With HSE06, we obtain for an N dangling bond (backed by two Si) near the interface of nitrided SiO2 on Si0.75Ge0.25(110) strained to Si (0.3 Å into the amorphous SiO2 from interface 2, total charge +1, reaction: N-H → bare N + H in a nearby bond) (remark: one path at one site in one model; the atom ends bonded to another, not bare; the bonds that change differ from those named; a carrier stays in the bands, so the reacting atoms have another charge; not checked against measurements) a reverse barrier of 2.51 eV and a reaction energy (final less initial state) of 0.73 eV.
With HSE06, we obtain for O vacancy near the amorphous HfO₂/amorphous In₃GaZn₂O₈ interface (1.2 Å into the amorphous In3GaZn2O8 from interface 1, total charge +2, reaction: H in the O vacancy + H on a nearby anion → the vacancy + H2) (remark: one path at one site in one model; the H2 is bound to the site; the end is hardly a minimum; not checked against measurements) a reverse barrier of 0.03 eV and a reaction energy (final less initial state) of 2.54 eV.